Simulation summary

Task: estimate the r²SCAN on HSE06 geometries result for the point defect Pt_Si in 4H-silicon carbide in No. 186 (4H polytype, charge 0, spin 1, on the hexagonal site of Si, about Cs symmetry, nucleus: C with 3 Si at 1.85 to 1.90 Å and 1 Pt at 2.03 Å, 2.03 Å from the atom with the most spin, mean of 2 alike) (remark: the ground state is unsure; in a test radical the isotropic part was over 25% off the all-electron value).
Answer: carbon-13 contact hyperfine coupling 7.09 MHz and dipolar part of the ¹³C hyperfine interaction, (A∥ − A_iso)/2 4.64 MHz